r2SCAN+D3(BJ)-ATM predicts that CsTaOBr2Cl2 in C2 has an ω_max(Γ) of the simulation cell of 617.8 cm^-1.